Simulation summary

transition-state theory on r2SCAN+rVV10 run on clean Mo(110) surface, reaction Si(nBu)(OH)3 → C4H11O3Si* + H* (by O-H scission; Si(nBu)(OH)3 = butyltrihydroxysilane), 1.12 nm² cell, gas at 10 Pa (remark: this method missed its lab check on sticking probabilities; with estimated vibrations) finished: Arrhenius activation energy referenced to the adsorbed state at 250 °C = 0.31 eV, log10 of the forward prefactor in s⁻¹ at 250 °C, with the adsorbed state as the initial state = 14.1, log k (base 10, k in s⁻¹) for the surface reaction from the adsorbed state at 250 °C = 11.2, common logarithm of the rate coefficient for the reverse process (per second) at 250 °C = -5.1, log10 of the reaction probability per surface collision at 250 °C = 0.0
transition-state theory on r2SCAN+rVV10 run on amorphous Al2O3 with 7.2 OH per nm², reaction [C2H5O]* + MoOCl4 → Cl* + [C2H5O]MoOCl3 at a full inhibitor layer of ethanol (bound by EtOH + OH* → C2H5O* + H2O; 5.4 per nm²), less one molecule per cell,, 1.11 nm² cell, gas at 10 Pa (remark: not checked against measurements; an unconfirmed saddle; one patch of a glass that a learned potential made; the slab has a lower form; with estimated vibrations) finished: Arrhenius activation energy referenced to the adsorbed state at 400 °C = 0.54 eV, log10 of the forward prefactor in s⁻¹ at 400 °C, with the adsorbed state as the initial state = 13.2, log k (base 10, k in s⁻¹) for the surface reaction from the adsorbed state at 400 °C = 9.2, log10 of the reaction probability per surface collision at 400 °C = -2.2
transition-state theory on r2SCAN+rVV10 run on amorphous SiO2 with 4.1 OH per nm², reaction O-H* + Hf(NMe2)4 → O-Hf(NMe2)3* + HNMe2 (Hf(NMe2)4 = tetrakis(dimethylamido)hafnium) at a full inhibitor layer of tris(dimethylamino)(methyl)silane (bound by SiMe(NMe2)3 + H* → SiC5H15N2* + C2H7N; 1.4 per nm²), 1.45 nm² cell, gas at 10 Pa (remark: not checked against measurements; one patch of a glass that a learned potential made; the slab has a lower form; with estimated vibrations) finished: Arrhenius activation energy referenced to the adsorbed state at 250 °C = 0.58 eV, log10 of the forward prefactor in s⁻¹ at 250 °C, with the adsorbed state as the initial state = 9.6, log k (base 10, k in s⁻¹) for the surface reaction from the adsorbed state at 250 °C = 4.0, common logarithm of the rate coefficient for the reverse process (per second) at 250 °C = 5.4, log10 of the reaction probability per surface collision at 250 °C = -7.1
transition-state theory on rev-vdW-DF2//r2SCAN+rVV10 run on clean W(110) surface, reaction HfCl4 → HfCl3* + Cl*, 1.13 nm² cell, gas at 10 Pa (remark: this method missed its lab check on sticking probabilities) finished: Arrhenius activation energy referenced to the adsorbed state at 250 °C = 0.12 eV, log k (base 10, k in s⁻¹) for the surface reaction from the adsorbed state at 250 °C = 11.0, log₁₀ of the forward reaction rate per surface site (s⁻¹) at 250 °C, back reaction ignored = 4.1